formula & case & theory & remark & desorption energy of the gaseous product [eV] \\
\hline
α-quartz SiO$_2$(10$\bar{1}$0) at 7.6 vicinal silanol groups/nm² & etch step (*O)SiF3 + HF(g) → *OH + SiF4(g) (HF breaking the last Si-O back bond, with a neighbouring group of the surface as the proton's relay; once the site has reacted with 2 HF), simulation cell of 1.31 nm² & HSE06-D3(BJ)//r2SCAN+rVV10 with a ωB97M-V cluster correction & not checked against measurements; a better way to the gas may need less; other bonds change too & 0.33 \\